First-principles data

gas-phase adduct of MoO2I2 with N2H4 preceding protonolysis to MoO2(NH2NH)I and HI, multiplicity = 1; ωB97X-D3(BJ); r_H–I (bond formed during the reaction): 2.87 angstrom; H-I MBO (bond formed on reaction): 0.00
the transition state of the gas-phase silylation SiH3I + SiH4 → Si2H6 + HI, singlet path; ωB97X-D3(BJ); length of the developing hydrogen–iodine bond: 2.13 angstrom; Mayer bond order of the developing hydrogen–iodine bond: 0.28
gas-phase silylation reaction TaI5 + SiH2Cl2 → Ta(SiHCl2)I4 + HI; ωB97X-D3(BJ); length of the newly formed H–I bond in the second product: 1.61 angstrom; H–I Mayer bond order in the second product (new bond): 0.99
saddle point for the gas-phase MoI4 + SiH4 → Mo(SiH3)I3 + HI silylation reaction, reaction path with spin multiplicity 3; ωB97X-D3(BJ); length of the developing hydrogen–iodine bond: 1.65 angstrom; Mayer bond order of the developing hydrogen–iodine bond: 0.78
the transition state of the gas-phase protolysis TiI4 + CH3CH(CH3)OH → Ti(CH3CH(CH3)O)I3 + HI, singlet path; ωB97X-D3(BJ); length of the developing hydrogen–iodine bond: 1.77 angstrom; Mayer bond order of the developing hydrogen–iodine bond: 0.67
gas-phase reaction HfI4 + Si(NH2)(OSiH3)3 → Hf(NHSi(OSiH3)3)I3 + HI, second reactant: a molecular model of an amino group on oxide; surface modeled: silicon oxynitride; ωB97X-D3(BJ); length of the newly formed H–I bond in the second product: 1.61 angstrom; H–I Mayer bond order in the second product (new bond): 0.99
TS of HfI4(g) + Si(NH2)(OSiH3)3(g) → Hf(NHSi(OSiH3)3)I3(g) + HI(g), singlet path; second reactant: a molecular model of an amino group on oxide; surface modeled: silicon oxynitride; ωB97X-D3(BJ) (remark: another of the model's groups binds in the highest saddle, which may lie too low); length of the developing hydrogen–iodine bond: 1.66 angstrom; Mayer bond order of the developing hydrogen–iodine bond: 0.81
TS for the gas-phase reaction of HfI4 with HOSiH2OSiH2OH to give Hf(OSiH2OSiH2OH)I3 and HI, singlet path; second reactant: a molecular model of a pair of neighbouring silanols; surface modeled: silica; ωB97X-D3(BJ) (remark: another of the model's groups binds in the highest saddle, which may lie too low); length of the developing hydrogen–iodine bond: 1.72 angstrom; Mayer bond order of the developing hydrogen–iodine bond: 0.74
the transition state of the gas-phase silylation CuI + SiH4 → Cu(SiH3) + HI, singlet path; ωB97X-D3(BJ); length of the developing hydrogen–iodine bond: 2.12 angstrom; Mayer bond order of the developing hydrogen–iodine bond: 0.30
the gas-phase addition MoO2F2 + HI → MoO(OH)F2I; ωB97X-D3(BJ); internuclear distance R(H-I) of the ruptured bond in the reaction product: 3.21 angstrom; Mayer bond order (MBO) of the cleaved H–I bond in the product: 0.00; d(Mo–I) of the new bond in the product: 2.65 angstrom; Mayer's bond order for the new molybdenum-iodine bond in the reaction product: 1.11; d(H–O) of the new bond in the product: 0.97 angstrom; Mayer's bond order for the new hydrogen-oxygen bond in the reaction product: 0.94
gas-phase adduct of MoO2I2 with CH3OH preceding protonolysis to MoO2(CH3O)I and HI, multiplicity = 1; ωB97X-D3(BJ); r_H–I (bond formed during the reaction): 2.75 angstrom; H-I MBO (bond formed on reaction): 0.03
gas-phase adduct of TaI5 with N2H4 preceding protonolysis to Ta(NH2NH)I4 and HI, multiplicity = 1; ωB97X-D3(BJ); r_H–I (bond formed during the reaction): 2.90 angstrom; H-I MBO (bond formed on reaction): 0.00